Calculated properties

Task: estimate the rVV10 result for Mo$_{3}$S$_{3}$Se$_{2}$Te [P3m1, No. 156] (+0.8% uniaxial strain parallel to [1$\bar{1}$00]) (remark: without LO-TO splitting).
Answer: top zone-centre optical mode 420 cm⁻¹

Task: estimate the PET-OMAD-S (machine-learned potential) result for AlCd$_{2}$CuS$_{4}$ [I$\bar{4}$, No. 82] (remark: without LO-TO splitting).
Answer: top zone-centre optical mode 427 cm⁻¹